With r²SCAN+SOC, we obtain for YGa5Al [P4/mmm] an average DOS within approximately ±0.4 eV of the Fermi level of 0.356 states/eV per atom.